First-principles data

Compound, Symmetry, System, Method, Remark, Work function [eV]
Ni6Zn2C(111) slab, No. 225, d_slab = 12.5 Å, HSE06, -, 5.1
GeSiC(010) slab, No. 8, d_slab = 5.0 Å, HSE06, -, 4.6
rock-salt ThC(001) slab, -, d_slab = 10.6 Å, rMS-RPBEl, -, 2.7
TiPo, P63/mmc, "(11-20) surface, 9.3 Å film", LDA, -, 3.8
PdAu3In2(100) slab, No. 12, d_slab = 11.9 Å, HSE06, -, 4.4
La2ScGe2(100) slab, No. 127, d_slab = 7.5 Å, BEEF-vdW, -, 2.8
TaNbWMo, -, "(110) thin film, ~9 Å thick, outermost Mo replaced by Co", PBEsol, -, 4.5
Nb4GaSb2(101) slab, No. 140, d_slab = 4.5 Å, PBEsol, -, 4.4
BaCuSn2(001) slab, No. 63, d_slab = 9.2 Å, PBEsol, -, 3.7
Rh4CoAl5(101) slab, No. 123, d_slab = 11.6 Å, r2SCAN+rVV10, -, 4.0
LiMoOsAl(110) slab, No. 216, d_slab = 4.3 Å, PBEsol, -, 3.9
ZrTa5Mo6(001) slab, No. 71, d_slab = 6.8 Å, PBEsol, -, 4.8
Fe3Al2Si(10-10) slab, No. 194, d_slab = 8.3 Å, PBEsol, -, 4.5
La5FeAg2(010) slab, No. 55, d_slab = 12.2 Å, r2SCAN, -, 3.0
MnCoGe(10-10) slab, No. 189, d_slab = 15.8 Å, HSE06, -, 4.4
Mn4RhCo3(100) slab, No. 139, d_slab = 6.1 Å, AM05, -, 4.6
HfAuZn4(11-20) slab, No. 191, d_slab = 6.4 Å, HSE06, -, 4.5
Cr4Al(110) slab, No. 87, d_slab = 9.0 Å, rMGGAC, -, 3.9
Ca3Au2AgIn3(10-10) slab, No. 189, d_slab = 6.8 Å, HSE06, -, 3.0
ZrAuZn2, -, "(110) thin film, ~9 Å thick, outermost Zn replaced by Ga", HSE06, -, 4.3
BaVNiP2, I-4m2, "(100) surface, 7.7 Å film", r2SCAN, -, 3.8
TaRh(100) slab, No. 51, d_slab = 6.8 Å, HSE06, -, 4.7
Pd4Au3, Immm, "(010) surface, 3.9 Å film", HISS, -, 5.0
Ba8AuIn2(110) slab, No. 12, d_slab = 11.2 Å, HSE06, -, 2.4
HfZrTiS6, -, "point defect Cl_S (next to 2 Hf and 1 Zr) in a sheet, 8.33% Cl-doped", LDA, doubtful, 5.6
Pd8AuIn2(001) slab, No. 12, d_slab = 6.0 Å, HSE06, -, 4.4
ordered Hf0.5Zr2.5C2(100) slab, No. 12, d_slab = 20.8 Å, r2SCAN, -, 3.0
WRu3(100) slab, No. 139, d_slab = 7.6 Å, PBEsol, -, 4.8
La2NiGa6(111) slab, No. 225, d_slab = 5.1 Å, PBEsol, -, 3.2
Y3Au2Ag3(10-10) slab, No. 189, d_slab = 12.8 Å, TM, -, 3.5
Hf3V2S10, No. 12, "two-dimensional (2D) nanosheet, number of layers: 2", r2SCAN+D3(BJ), -, 6.4
In3SnBi, C2/m, "(110) surface, 8.3 Å film", HSE12s+SOC, -, 3.9